Q: What does r2SCAN meta-GGA give for MoCo5RhGa (space group Pmmm) (remark: doubtful)?
A: The calculated density is 9.825 g cm⁻³, the mean nearest-neighbor separation is 2.493 Å, the lattice parameter a is 3.618 Å, the b-axis length is 5.079 Å, the c lattice constant is 5.180 Å and the average distance d_avg from Rh to the 12 nearest atoms is 2.598 Å.

Task: estimate the HSE06 hybrid DFT result for Rb3K2AgBi2 (space group R-3m).
Answer: calculated density 4.244 g cm⁻³, mean nearest-neighbor separation 3.381 Å, lattice parameter a 6.226 Å, c lattice constant 30.08 Å and avg. NN distance (Bi) 2.774 Å

Q: What does r2SCAN meta-GGA give for Cd2Mg2SSe3 (space group P3m1)?
A: The calculated density is 4.221 g cm⁻³, the mean nearest-neighbor separation is 2.557 Å, the lattice parameter a is 4.237 Å, the c lattice constant is 13.72 Å and the average of the 4 shortest interatomic distances from the Mg site is 2.563 Å.

Q: What does DFT (PBEsol) give for CoFeO3 (cobalt iron oxide) (space group R3c)?
A: The calculated density is 6.107 g cm⁻³, the mean nearest-neighbor separation is 1.889 Å, the lattice parameter a is 4.828 Å, the c lattice constant is 13.15 Å and the average of the 6 shortest interatomic distances from the Co site is 1.914 Å.

Task: estimate the r2SCAN meta-GGA result for AgTlSTe (space group I212121).
Answer: calculated density 6.522 g cm⁻³, mean nearest-neighbor separation 2.630 Å, lattice parameter a 6.117 Å, b-axis length 6.326 Å, c lattice constant 12.42 Å and average of the 4 shortest interatomic distances from the Tl site 2.738 Å

When GeO2 (α, tetragonal, P42/mnm) is measured, the density is 6.239 g/cm³ (293 K).
Task: estimate the r2SCAN meta-GGA result for GeO2 (space group Ama2).
Answer: calculated density 3.543 g cm⁻³, mean nearest-neighbor separation 1.746 Å, lattice parameter a 8.609 Å, c lattice constant 5.081 Å and average of the 4 shortest interatomic distances from the Ge site 1.747 Å

Q: What does r2SCAN meta-GGA give for intermetallic NiAl2 (space group Fm-3m)?
A: The calculated density is 4.174 g cm⁻³, the mean nearest-neighbor separation is 2.442 Å, the lattice parameter a is 5.639 Å and the average of the 4 shortest interatomic distances from the Al site is 2.442 Å.

Q: What does r2SCAN+D3(BJ) give for ZnGa2SiO6 (space group P-3m1)?
A: The calculated density is 5.176 g cm⁻³, the mean nearest-neighbor separation is 1.850 Å, the lattice parameter a is 2.939 Å, the c lattice constant is 14.10 Å and the average of the 6 shortest interatomic distances from the Si site is 1.887 Å.

Q: What does r2SCAN+D3(BJ) give for NbMo3S8 (niobium molybdenum sulfide) (space group R3m)?
A: The calculated density is 4.908 g cm⁻³, the mean nearest-neighbor separation is 2.408 Å, the lattice parameter a is 6.451 Å, the c lattice constant is 17.95 Å, the average distance d_avg from Mo to the 6 nearest atoms is 2.406 Å and the average distance d_avg from Nb to the 6 nearest atoms is 2.440 Å.

Task: estimate the r2SCAN meta-GGA result for FrNaCuPo2 (space group I-4m2).
Answer: calculated density 6.923 g cm⁻³, mean nearest-neighbor separation 3.162 Å, lattice parameter a 5.080 Å, c lattice constant 13.53 Å and average of the 8 shortest interatomic distances from the Na site 3.264 Å

Q: What does r2SCAN meta-GGA give for SrYAgTe3 (strontium yttrium silver telluride) (space group Cmcm)?
A: The calculated density is 5.909 g cm⁻³, the mean nearest-neighbor separation is 2.938 Å, the lattice parameter a is 4.433 Å, the b-axis length is 14.77 Å, the c lattice constant is 11.45 Å and the average of the 10 shortest interatomic distances from the Sr site is 3.607 Å.

In experiments on WB2 (hexagonal), the density is 12.75 g/cm³.
Task: estimate the r2SCAN meta-GGA result for tungsten diboride (space group R-3m).
Answer: calculated density 12.46 g cm⁻³, mean nearest-neighbor separation 1.935 Å, lattice parameter a 3.010 Å, c lattice constant 20.94 Å and average of the 10 shortest interatomic distances from the W site 2.340 Å

Q: What does r2SCAN meta-GGA give for Ta2NbAu6Ga3 (space group Cmmm)?
A: The calculated density is 14.95 g cm⁻³, the mean nearest-neighbor separation is 2.843 Å, the lattice parameter a is 4.200 Å, the b-axis length is 12.59 Å, the c lattice constant is 7.755 Å and the average distance d_avg from Nb to the 12 nearest atoms is 2.910 Å.

Q: What does r2SCAN meta-GGA give for Ba2Sc2O5 (space group C2/m)?
A: The calculated density is 4.960 g cm⁻³, the mean nearest-neighbor separation is 2.129 Å, the lattice parameter a is 11.75 Å, the b-axis length is 4.220 Å, the c lattice constant is 6.294 Å and the conventional-cell β is 107.4 degrees.

Q: What does r2SCAN meta-GGA give for TaAgZnIn (space group P4mm)?
A: The calculated density is 11.17 g cm⁻³, the mean nearest-neighbor separation is 2.797 Å, the lattice parameter a is 2.975 Å, the c lattice constant is 7.881 Å and the average of the 13 shortest interatomic distances from the Ta site is 2.977 Å.

Q: What does r2SCAN meta-GGA give for La2MgO2 (lanthanum magnesium oxide) (space group I4/mmm)?
A: The calculated density is 4.535 g cm⁻³, the mean nearest-neighbor separation is 2.667 Å, the lattice parameter a is 4.192 Å, the c lattice constant is 13.92 Å and the average of the 22 shortest interatomic distances from the Mg site is 4.032 Å.

Task: estimate the r2SCAN meta-GGA result for intermetallic TaMoCo4 (space group F-43m) (remark: doubtful: a missing or small moment may come from starting with too little spin, or none).
Answer: calculated density 11.80 g cm⁻³, mean nearest-neighbor separation 2.467 Å, lattice parameter a 6.608 Å and average of the 16 shortest interatomic distances from the Ta site 2.770 Å

Q: What does r2SCAN+rVV10 give for CrGaS3 (chromium gallium sulfide) (space group Cmc21)?
A: The calculated density is 3.750 g cm⁻³, the mean nearest-neighbor separation is 2.284 Å, the lattice parameter a is 3.597 Å, the b-axis length is 18.32 Å, the c lattice constant is 5.857 Å and the average distance d_avg from Ga to the 4 nearest atoms is 2.271 Å.

When SnSe (orthorhombic distorted rock salt, Pnma) is measured, the density is 6.18 g/cm³ (300 K).
Task: estimate the r2SCAN+rVV10 result for tin monoselenide (space group R-3m).
Answer: calculated density 5.727 g cm⁻³, mean nearest-neighbor separation 2.732 Å, lattice parameter a 4.050 Å, c lattice constant 24.21 Å and average of the 3 shortest interatomic distances from the Sn site 2.732 Å

Task: estimate the rVV10 result for VCrSe2 (space group P-4m2).
Answer: calculated density 5.503 g cm⁻³, mean nearest-neighbor separation 2.491 Å, lattice parameter a 3.548 Å, c lattice constant 6.254 Å and average of the 8 shortest interatomic distances from the Cr site 2.500 Å

Q: What does r2SCAN meta-GGA give for Mo2Ge (molybdenum germanide) (space group I4/mmm)?
A: The calculated density is 9.697 g cm⁻³, the mean nearest-neighbor separation is 2.691 Å, the lattice parameter a is 3.219 Å, the c lattice constant is 8.743 Å and the average of the 10 shortest interatomic distances from the Mo site is 2.743 Å.

Task: estimate the r2SCAN meta-GGA result for GaAl2P3 (gallium aluminum phosphide) (space group Pmn21).
Answer: calculated density 2.929 g cm⁻³, mean nearest-neighbor separation 2.367 Å, lattice parameter a 3.870 Å, b-axis length 11.61 Å, c lattice constant 5.466 Å and average of the 4 shortest interatomic distances from the P site 2.369 Å

Task: estimate the r2SCAN meta-GGA result for AgSbS3 (space group Cmcm).
Answer: calculated density 4.855 g cm⁻³, mean nearest-neighbor separation 2.386 Å, lattice parameter a 3.880 Å, b-axis length 13.70 Å, c lattice constant 8.382 Å and avg. NN distance (S) 2.244 Å

In experiments on PdTe2 (CdI2 type, P-3m1), the density is 8.29 g/cm³ (polycrystal).
Task: estimate the r2SCAN meta-GGA result for palladium ditelluride (space group Pnnm).
Answer: calculated density 7.730 g cm⁻³, mean nearest-neighbor separation 2.761 Å, lattice parameter a 5.527 Å, b-axis length 6.765 Å, c lattice constant 4.155 Å and average of the 6 shortest interatomic distances from the Pd site 2.768 Å

Task: estimate the r2SCAN meta-GGA result for ScCu2Ga (space group P4/mmm).
Answer: calculated density 6.663 g cm⁻³, mean nearest-neighbor separation 2.665 Å, lattice parameter a 3.174 Å, c lattice constant 5.982 Å and average of the 14 shortest interatomic distances from the Cu site 2.876 Å

Q: What does DFT (PBEsol) give for CuPt-ordered GaAlAs2?
A: The calculated density is 4.388 g cm⁻³, the mean nearest-neighbor separation is 2.466 Å, the lattice parameter a is 4.012 Å, the c lattice constant is 20.08 Å and the average of the 4 shortest interatomic distances from the As site is 2.468 Å.

Task: estimate the r2SCAN meta-GGA result for intermetallic Ti5Ir4Al (space group P4/mmm).
Answer: calculated density 11.38 g cm⁻³, mean nearest-neighbor separation 2.686 Å, lattice parameter a 3.231 Å, c lattice constant 14.47 Å and average of the 8 shortest interatomic distances from the Ir site 2.696 Å

Task: estimate the r2SCAN meta-GGA result for Sc3Se2S (space group Cmcm).
Answer: calculated density 4.550 g cm⁻³, mean nearest-neighbor separation 2.666 Å, lattice parameter a 11.27 Å, b-axis length 6.474 Å, c lattice constant 6.502 Å and average distance d_avg from S to the 6 nearest atoms 2.644 Å

Task: estimate the r2SCAN meta-GGA result for Li2NaZnF6 (lithium sodium zinc fluoride) (space group Fm-3m).
Answer: calculated density 2.777 g cm⁻³, mean nearest-neighbor separation 2.111 Å, lattice parameter a 8.027 Å and average of the 12 shortest interatomic distances from the Li site 2.840 Å

Task: estimate the HSE06 hybrid DFT result for AgCdAsO4 (space group I-4).
Answer: calculated density 4.954 g cm⁻³, mean nearest-neighbor separation 1.862 Å, lattice parameter a 4.995 Å and average of the 4 shortest interatomic distances from the Cd site 2.180 Å

Task: estimate the r2SCAN meta-GGA result for Y3SbAsSe (space group C2).
Answer: calculated density 5.731 g cm⁻³, mean nearest-neighbor separation 2.921 Å, average distance d_avg from Sb to the 6 nearest atoms 3.017 Å and average distance d_avg from As to the 6 nearest atoms 2.915 Å

Q: What does DFT (PBEsol) give for Rb2InH5 (rubidium indium hydride) (space group I4mm)?
A: The calculated density is 3.106 g cm⁻³, the mean nearest-neighbor separation is 2.113 Å, the lattice parameter a is 6.308 Å, the c lattice constant is 7.814 Å and the average of the 4 shortest interatomic distances from the In site is 1.875 Å.